Simulation summary

Au3Sn3Zn (R-3), (11-20) face, 7.9 Å film
functional: HSE
remark: doubtful: it includes the strain energy of another functional's geometry
E_surf: 0.5 J m⁻²

CaCdPd (Pnma), neutral point defect Ca(Cd), 24-atom cell
functional: OFR2
density of electronic states g(E) within roughly 0.4 eV on either side of the Fermi level: 0.427 states/eV per atom

PtSbTe (P213), (001) face, 9.8 Å film
functional: rMS-RPBEl
electron work function: 4.4 eV

A15 PdV3, point defect Mo(V), 1 in 24
functional: HSE
density of electronic states g(E) within roughly 0.4 eV on either side of the Fermi level: 0.860 states/eV per atom

InSe2 (C2/m), 2D sheet, 2 layers
functional: HLE16
ionization potential: 7.2 eV

Co6IrTa (P4/mmm), neutral point defect Ta(Ir), 32-atom cell
functional: PBEsol+DMFT
largest local d moment surviving at long times in the paramagnet: 0.448 Bohr magnetons
instantaneous d-shell moment (maximum over sites): 1.538 Bohr magnetons

AgCu6 (Immm)
functional: vdW-DF-cx
calculated band-gap energy: 0.0 eV

CuOSeY (P4/nmm), (100) face, 5.8 Å film
functional: mBEEF
ionization potential: 3.6 eV

FeSn4 (P4/mcc), (101) surface, 4.2 Å film
functional: GGA-PBEsol
avg. NN distance rNN: 2.487 Å
height difference between the highest and lowest nuclei in the film: 3.835 Å
minimum nearest-neighbour distance: 2.298 Å

ZnO (I4/m), (110) surface, 17.4 Å film
functional: HSE
avg. NN distance rNN: 1.910 Å
height difference between the highest and lowest nuclei in the film: 15.37 Å
minimum nearest-neighbour distance: 1.887 Å

N2WZr (P-6)
functional: PET-MAD-S 1.6 (machine-learned potential)
elastic stiffness coefficient c44: 169.2 GPa
highest Γ-point phonon frequency of the simulation cell: 704.9 cm-1
ν (Hill average): 0.274
polycrystalline longitudinal sound velocity: 6.722 km/s
transverse sound velocity vt of the polycrystalline aggregate: 3.749 km/s
Debye temperature from elastic constants: 546.3 K

Ag3NaSe4Zr (P-43m), point defect Pb(Na), 1 in 4
functional: GGA-PBEsol
substitution energy E_sub: 2.8 eV

Al3As2GaSb2 (Pm)
functional: GGA-PBEsol
V/N: 26 A^3/atom

F6RhSr (R-3m), (11-20) face, 7.2 Å film
functional: HSE
calculated band-gap energy: 2.4 eV

ReCl2Br2 (Immm)
functional: LDA
maximum local spin moment: 0.786 Bohr magnetons

CoPt3Cu2 (Pmm2), (110) surface, 4.3 Å film
functional: r²SCAN
remark: doubtful
spin polarisation near the Fermi level: -27.03 %